Simulation summary

Compound; Case; Method; Remark; ¹⁷O isotropic hfcc [MHz]; Smallest-magnitude principal value of the ¹⁷O hyperfine tensor [MHz]; Intermediate-magnitude principal value of the ¹⁷O hyperfine tensor [MHz]; ¹⁷O hyperfine tensor eigenvalue of greatest magnitude [MHz]
amorphous oxide of In and Ga in the atomic ratio 1:1; "O atom (neighbours Ga at 2.06 Å (which has 4 O), In at 2.12 Å (6 O), In at 2.27 Å (5 O), In at 2.29 Å (7 O); 3.04 Å from the defect) at an O vacancy (charge +1; the missing O was bonded to 1 In and 2 Ga; nearest metals Ga at 1.7 Å, Ga at 1.8 Å, In at 2.5 Å, In at 3.5 Å and In at 3.8 Å)"; r2SCAN; "not checked against measurements; a learned potential made the glass; this form is never the stable one in HSE06"; -43.6; -33.5; -33.6; -63.5
amorphous 1:1:2 indium-gallium-zinc oxide; "O atom (neighbours Ga at 1.82 Å (which has 4 O), Ga at 1.86 Å (3 O), Zn at 1.97 Å (4 O); 3.42 Å from the defect) at an O vacancy holding one H (charge 0; as H on metal; the missing O was bonded to 2 Ga and 1 Zn; nearest metals Ga at 1.9 Å, Zn at 2.5 Å, Ga at 2.7 Å, Zn at 3.1 Å and Zn at 3.2 Å)"; HSE06 on r2SCAN geometries; "not checked against measurements; a learned potential made the glass; this form is never the stable one in HSE06"; -71.0; -58.1; -58.8; -96.0
amorphous 3:1:2 indium-gallium-zinc oxide; "O atom (neighbours Ga at 1.84 Å (which has 5 O), Zn at 1.93 Å (4 O), In at 2.12 Å (6 O); 2.38 Å from the defect) at interstitial H (charge 0; as H on metal; nearest metals Zn at 1.7 Å, Zn at 1.9 Å, In at 2.7 Å, Ga at 3.1 Å and In at 3.3 Å)"; HSE06 on r2SCAN geometries; "a learned potential made the glass; the structure isn't a minimum in HSE06; this form is never the stable one in HSE06"; -19.5; -2.3; -2.4; -53.6
a-InGaZnO4; "O atom (neighbours Ga at 1.86 Å (which has 5 O), In at 2.14 Å (5 O), In at 2.17 Å (4 O); 3.58 Å from the defect) at an O vacancy holding one H (charge 0; as H on metal; the missing O was bonded to 1 In, 1 Ga and 1 Zn; nearest metals Ga at 1.8 Å, In at 2.0 Å, Zn at 2.5 Å, Zn at 2.8 Å and Ga at 3.6 Å)"; LAK on r2SCAN geometries; "not checked against measurements; a learned potential made the glass; it may ionize in a larger cell; this form is never the stable one in HSE06"; -67.0; -55.8; -56.3; -88.8
amorphous In-Ga-Zn oxide (In:Ga:Zn = 1:3:2); "O atom (neighbours Ga at 1.79 Å (which has 4 O), Zn at 1.88 Å (4 O), Zn at 1.97 Å (4 O); 2.54 Å from the defect) at interstitial H (charge 0; as H on metal; nearest metals Zn at 1.8 Å, Ga at 2.4 Å, Ga at 2.6 Å, Ga at 3.1 Å and Ga at 3.3 Å)"; HSE06 on r2SCAN geometries; "a learned potential made the glass; this form is never the stable one in HSE06"; -24.3; -6.8; -7.1; -59.1
amorphous Ga2O3; "O atom (neighbours Ga at 1.88 Å (which has 5 O), Ga at 1.91 Å (4 O), Ga at 1.94 Å (5 O); 2.38 Å from the defect) at interstitial H (charge 0; as unbonded H; nearest metals Ga at 2.6 Å, Ga at 2.9 Å, Ga at 2.9 Å, Ga at 2.9 Å and Ga at 3.0 Å)"; r2SCAN; "a learned potential made the glass; the structure isn't a minimum in HSE06; this form is never the stable one in HSE06"; -24.6; -14.3; -14.5; -44.9
amorphous In-Ga-Zn oxide (In:Ga:Zn = 1:3:6); "O atom (neighbours Zn at 1.94 Å (which has 4 O), Zn at 1.97 Å (5 O), Zn at 2.02 Å (4 O), In at 2.13 Å (4 O); 3.2 Å from the defect) at an O vacancy (charge +1; the missing O was bonded to 1 In, 1 Ga and 1 Zn; nearest metals In at 2.1 Å, Ga at 2.2 Å, Zn at 2.4 Å, Zn at 3.2 Å and Ga at 3.2 Å)"; LAK on r2SCAN geometries; "not checked against measurements; a learned potential made the glass; it may ionize in a larger cell; this form is never the stable one in HSE06"; -48.0; -41.2; -41.4; -61.2
amorphous Ga-Zn oxide (Ga:Zn = 1:1); "O atom (neighbours Ga at 1.83 Å (which has 3 O), Ga at 1.86 Å (4 O), Zn at 1.94 Å (4 O); 5.49 Å from the defect) at an O vacancy holding one H (charge 0; as H on metal; the missing O was bonded to 3 Ga; nearest metals Ga at 1.8 Å, Ga at 1.9 Å, Ga at 2.3 Å, Zn at 3.1 Å and Zn at 3.2 Å)"; r2SCAN; "not checked against measurements; a learned potential made the glass; this form is never the stable one in HSE06"; -42.5; -24.1; -24.3; -79.2
amorphous oxide of Ga and Zn in the atomic ratio 5:1; "O atom (neighbours Ga at 1.84 Å (which has 4 O), Ga at 1.91 Å (3 O), Ga at 2.00 Å (5 O); 3.38 Å from the defect) at an O vacancy holding one H (charge 0; as H on metal; the missing O was bonded to 3 Ga; nearest metals Ga at 1.8 Å, Ga at 2.0 Å, Ga at 2.1 Å, Ga at 3.2 Å and Ga at 3.4 Å)"; r2SCAN; "not checked against measurements; a learned potential made the glass; it may ionize in a larger cell; this form is never the stable one in HSE06"; -72.5; -63.7; -64.0; -89.8
amorphous In-Zn oxide (In:Zn = 1:2); "O atom (neighbours Zn at 2.08 Å (which has 5 O), Zn at 2.09 Å (4 O), In at 2.12 Å (5 O), In at 2.12 Å (6 O); 2.42 Å from the defect) at interstitial H (charge 0; as H on metal; nearest metals Zn at 1.8 Å, Zn at 1.8 Å, Zn at 1.9 Å, Zn at 2.8 Å and In at 3.2 Å)"; LAK on r2SCAN geometries; "a learned potential made the glass; this form is never the stable one in HSE06"; -32.6; -19.1; -19.3; -59.5
amorphous 1:2:1 indium-gallium-zinc oxide; "O atom (neighbours Ga at 1.81 Å (which has 3 O), Zn at 1.98 Å (4 O), In at 2.12 Å (5 O); 2.99 Å from the defect) at an O vacancy (charge +1; the missing O was bonded to 1 In, 2 Ga and 1 Zn; nearest metals Ga at 1.8 Å, In at 1.9 Å, Ga at 2.1 Å, Zn at 2.5 Å and Zn at 3.5 Å)"; LAK on r2SCAN geometries; "not checked against measurements; a learned potential made the glass; this form is never the stable one in HSE06"; -39.7; -26.2; -26.7; -66.2
amorphous 1:4:1 indium-gallium-zinc oxide; "O atom (neighbours Ga at 1.81 Å (which has 4 O), Ga at 1.84 Å (4 O), Ga at 2.27 Å (4 O); 2.72 Å from the defect) at an O vacancy holding one H (charge 0; as H on metal; the missing O was bonded to 2 Ga and 1 Zn; nearest metals Ga at 1.8 Å, Ga at 2.0 Å, Zn at 2.1 Å, Ga at 2.9 Å and Ga at 3.6 Å)"; r2SCAN; "not checked against measurements; a learned potential made the glass; it may ionize in a larger cell; this form is never the stable one in HSE06"; -137; -130; -131; -149